Compound	Space group	Theory	Result
Zr3Ir2PdZn3	P-62m	DFT-r2SCAN	shear modulus 46.3 GPa; Young's modulus 127 GPa; Poisson ratio 0.37; density 10.4 g/cm³; hydrostatic bulk modulus 155 GPa; universal anisotropy index 1.1
monoclinic Ba2 S4 Si1	P2_1/c, #14	r2SCAN+rVV10 shifted to the HSE06 gap	refractive index at 589 nm (along b) 2.24; refractive index at 589 nm (along a) 2.24; refractive index at 589 nm (perpendicular to the ab plane) 2.26